r2SCAN run on P substituting for Ti at the coincidence interface of C54 TiSi2(001) with Si-terminated 3C-SiC(111), solute coverage of one atom per 0.59 nm², surface unit cells matched 3:7, relative rotation 10.7°, 1.6% and 1% strain on SiC, a < b < c setting (remark: not checked against measurements; an idealized interface, with no sites tried inside the SiC; the two sides sheared, so it depends on the coverage; includes a transfer of charge that parted faces wouldn't have) finished: E_seg^surf for solute left on SiC after separation (reference: substitutional site in bulk TiSi2, negative if bound) = -5.02 eV
r2SCAN run on S substituting for Si at the coincidence interface of C54 TiSi2(001) with Ti-terminated TiN(111), one solute atom per 1.38 nm², matched at 7:19 surface cells, rotated by 4.2°, TiN strained by -3.1% and -3.6%, with a the shortest axis and c the longest (remark: not checked against measurements; an idealized interface, with no sites tried inside the TiN; may not be fully relaxed; the host has moments that may be an artifact; the interface was relaxed in a higher electronic state; the conductor would break within itself first) finished: E_seg^FS, substitutional solute from bulk TiSi2 to the TiSi2 fracture surface (negative = bound) = -1.82 eV
r2SCAN run on Ti substituting for Si at the metastable form of the coincidence interface of C54 TiSi2(001) with N-terminated wurtzite AlN(000-1), one antisite atom per 0.79 nm², matched at 4:9 surface cells, rotated by 0.1°, AlN strained by 2.5% and 1.9%, with a the shortest axis and c the longest (remark: not checked against measurements; an idealized interface, with no sites tried inside the AlN; the clean interface may be only metastable; the fracture surfaces are metastable; the conductor would break within itself first) finished: fracture-surface segregation energy of an antisite atom in TiSi2, from a bulk substitutional site to the TiSi2 fracture surface, negative if bound = -1.40 eV